First-principles data

crystal, case, method, remark, result
zinc-blende carborundum, "Rh_C, net charge +1 e", PBEsol, "from a small supercell, whose images affect the defect strongly", diagonal element of the isotropic on-site force-constant matrix of Rh 22.2 eV/Å²
corundum (aluminum(III) oxide), "Rh_Al, zero net charge", HSE06, -, on-site force constant of Rh along the softest direction 41.7 eV/Å²; middle eigenvalue of the on-site force-constant matrix of Rh 44.0 eV/Å²; on-site spring constant k_max of rhodium in the direction of greatest stiffness 44.0 eV/Å²
c-diindium trioxide, "Rh_In, In(S6) site, q = 0", PBEsol, -, on-site force constant of Rh along the softest direction 25.2 eV/Å²; middle eigenvalue of the on-site force-constant matrix of Rh 31.2 eV/Å²; on-site spring constant k_max of rhodium in the direction of greatest stiffness 31.2 eV/Å²